Calculated properties

Crystal & Space group & Method & Calculated band gap [eV] \\
\hline
K2PtAt6 & I4/mmm & r2SCAN+rVV10 & 0.00 \\